{"compound": "Mo", "space_group": "Im-3m", "system": "Sc on Mo's site at the coherent twin boundary on (112)", "method": "PBEsol on r²SCAN geometries", "remark": "not checked against measurements", "segregation energy at the site closest to the fault plane (negative = bound) [eV]": 0.035}
{"compound": "aluminium nitride", "space_group": "P6₃mc", "system": "substitutional Sn solute on the Al site at the (0001) growth fault (I1), defect charge of +1", "method": "r2SCAN", "remark": "not checked against measurements", "dopant segregation energy at the site closest to the fault plane, taken from the side of the polar fault with the lower dopant energy, negative values meaning segregation is favored [eV]": 0.000, "dopant segregation energy at the most favorable site near the fault, taken from the side of the polar fault with the lower dopant energy, negative values meaning segregation is favored [eV]": -0.001}
{"compound": "SiC", "space_group": "F-43m", "system": "P on Si's site at the extrinsic stacking fault on (111), charge +1", "method": "r2SCAN", "remark": "not checked against measurements", "dopant segregation energy at the site closest to the fault plane, taken from the side of the polar fault with the lower dopant energy, negative values meaning segregation is favored [eV]": 0.156, "dopant segregation energy at the most favorable site near the fault, taken from the side of the polar fault with the lower dopant energy, negative values meaning segregation is favored [eV]": 0.026}
{"compound": "elemental rhodium", "space_group": "Fm-3m", "system": "Rh-site Pt at the energy barrier top for 1/6[11-2] shear on (111)", "method": "r2SCAN", "remark": "not checked against measurements", "segregation energy at the site closest to the fault plane (negative = bound) [eV]": -0.058, "Δγ per 1% of sites (dilute random solution estimate) [mJ/m²]": -1.2}
{"compound": "copper", "space_group": "Fm-3m", "system": "Be_Cu at the ISF on the (111) plane", "method": "r2SCAN", "remark": "not checked against measurements", "segregation energy at the site closest to the fault plane (negative = bound) [eV]": -0.033}
{"compound": "one arsenic atom incorporated on the cobalt sublattice of CoSi at 3.0 Å below the Co/Si-terminated (100) face", "method": "BEEF-vdW on rescaled rev-vdW-DF2 geometries", "remark": "the same calculation in rev-vdW-DF2 missed its lab check on pure metals; metastable, as a structure with a displaced host atom lies over 1 eV lower", "solute segregation energy (zero at the corresponding site 4.3 Å deep, negative where this site is more stable) [eV]": -0.76}
{"compound": "zinc monoxide", "space_group": "P6₃mc", "system": "Co substituting for Zn at an IDB*-type inversion domain boundary on (10-10), defect charge of 0", "method": "HSE06 on r²SCAN geometries", "remark": "not checked against measurements", "segregation energy at the site closest to the fault plane (negative = bound) [eV]": 0.000}
{"compound": "elemental silicon", "space_group": "Fd-3m", "system": "Ar interstitial at the (111) intrinsic stacking fault, defect charge of 0", "method": "r²SCAN (VASP)", "remark": "not checked against measurements", "segregation energy at the lowest-energy site in the fault (negative = bound) [eV]": -1.720}
{"compound": "N in place of one Ti atom 0.2 Å below the TiN(100) surface", "system": "off-site relaxation of N", "method": "RPBE on rescaled rev-vdW-DF2 geometries", "remark": "the same calculation in rev-vdW-DF2 missed its lab check on pure metals; metastable, as the impurity lies over 1 eV lower away from the site; reference state: run without spin, though it may be magnetic", "solute segregation energy (zero at the corresponding site 4.2 Å deep, negative where this site is more stable) [eV]": -0.82}
{"compound": "elemental ruthenium", "space_group": "P6₃/mmc", "system": "cadmium on a ruthenium site at an I2-type (0001) stacking fault", "method": "r2SCAN", "remark": "not checked against measurements; the reference site may not be converged", "segregation energy at the site closest to the fault plane (negative = bound) [eV]": -0.794}
{"compound": "GaN", "space_group": "P63mc", "system": "Bi on N's site at the extrinsic stacking fault on (0001), charge 0", "method": "HSE06 on r²SCAN geometries", "remark": "not checked against measurements", "segregation energy at the site closest to the fault plane (negative = bound) [eV]": -0.113, "segregation energy at the lowest-energy site near the fault (negative = bound) [eV]": -0.159}
{"compound": "one zirconium atom incorporated on the nickel sublattice of NiSi at 1.7 Å below the Ni/Si-terminated (111) face", "system": "c > a > b cell setting, Zr does not stay on the site when relaxed", "method": "RPBE on rescaled rev-vdW-DF2 geometries", "remark": "the same calculation in rev-vdW-DF2 missed its lab check on pure metals; a whole plane shifted sideways, so it may depend on the slab's size; metastable, as a structure with a displaced host atom lies lower; reference state: metastable, as a structure with a displaced host atom lies lower", "solute segregation energy (zero at the corresponding site 4.0 Å deep, negative where this site is more stable) [eV]": -1.24}
{"compound": "indium monophosphide", "space_group": "F-43m", "system": "Sn substituting for P at the (110) antiphase boundary, with an in-plane translation away from the ideal structure, q = -1", "method": "PBEsol on r²SCAN geometries", "remark": "not checked against measurements; the reference site may not be converged", "segregation energy at the site closest to the fault plane (negative = bound) [eV]": -0.509}
{"compound": "indium monoarsenide", "space_group": "F-43m", "system": "Si substituting for As at the (111) coherent twin boundary, rotational twin, defect charge q = -1", "method": "PBEsol on r²SCAN geometries", "remark": "not checked against measurements", "dopant segregation energy at the site closest to the fault plane, taken from the side of the polar fault with the lower dopant energy, negative values meaning segregation is favored [eV]": 0.023, "dopant segregation energy at the most favorable site near the fault, taken from the side of the polar fault with the lower dopant energy, negative values meaning segregation is favored [eV]": 0.006}
{"compound": "gallium monoarsenide", "space_group": "F-43m", "system": "Sb_As at the ESF on the (111) plane, defect charge of 0", "method": "r²SCAN (VASP)", "remark": "not checked against measurements", "segregation energy at the site closest to the fault plane (negative = bound) [eV]": -0.008, "segregation energy at the lowest-energy site near the fault (negative = bound) [eV]": -0.019}
{"compound": "gold", "space_group": "Fm-3m", "system": "Re_Au at the ISF on the (111) plane", "method": "r2SCAN", "remark": "not checked against measurements", "segregation energy at the site closest to the fault plane (negative = bound) [eV]": 0.111, "segregation energy at the lowest-energy site near the fault (negative = bound) [eV]": 0.009}
{"compound": "ruthenium monoaluminide", "space_group": "Pm-3m", "system": "Mo occupying the Al site at the (110) glide plane, sheared to the top of the [001] slip barrier,", "method": "r2SCAN", "remark": "not checked against measurements; the reference site may not be converged; this method probably overstates the magnetism; the straight path's top, though a path that relaxes sideways is lower", "segregation energy at the site closest to the fault plane (negative = bound) [eV]": 1.009, "segregation energy at the lowest-energy site near the fault (negative = bound) [eV]": 0.012}
{"compound": "InN", "space_group": "P63mc", "system": "Sb on N's site at the I1 stacking fault on (0001), charge 0", "method": "HSE06 on r²SCAN geometries", "remark": "not checked against measurements", "segregation energy at the site closest to the fault plane (negative = bound) [eV]": -0.126}
{"compound": "aluminium", "space_group": "Fm-3m", "system": "Ge_Al at the ISF on the (111) plane", "method": "PBEsol on rescaled r²SCAN geometries (VASP)", "remark": "not checked against measurements", "segregation energy at the site closest to the fault plane (negative = bound) [eV]": -0.063}
{"compound": "nickel monoaluminide", "space_group": "Pm-3m", "system": "Sc substituting for Al at the (112) antiphase boundary, R = 1/2[11-1]", "method": "r2SCAN", "remark": "not checked against measurements", "segregation energy at the site closest to the fault plane (negative = bound) [eV]": -0.276}